Compound, Space group, Case, Theory, Remark, Result
MoMnIrSi, F-43m, "(110) surface, 6.3 Å film", vdW-DF, doubtful, net magnetization 0.6 μB per atom
Al2SeSTe, Cc, -, B1WC, -, volume 26 Å3/atom
Ge2La3Ni2(100) slab, Immm, 4.3 Å film, HSE06 hybrid DFT, -, electron work function 3.2 eV
As3In5PSb, Imm2, -, DFT (PBEsol), -, formation energy from the elements -0.2 eV/atom
FeGe5N6O3, P1, far pair, LDA+U, -, total spin magnetic moment of the cell 8 μ_B; largest on-site spin moment 3.675 μ_B
SrPb3Cu2O6, C2, -, r2SCAN meta-GGA, doubtful: the cell and its end members may not have kept one structure, Sr2CuO3–Pb2CuO3 mixing energy (Immm endmembers as reference) -19.24 meV/atom
niobium diselenide (NbSe2), P-6m2, "La_{Nb} (site 1 of 3), 1 in 12", r2SCAN+D3(BJ), -, "near-Fermi-level density of states (DOS, window half-width ≈ 0.4 eV) 0.690 states/eV per atom"
NaS2Zr(11-20) slab, R-3m, 5.4 Å film, r2SCAN+SOC, -, "near-Fermi-level density of states (DOS, window half-width ≈ 0.2 eV) 0.167 states/eV per atom"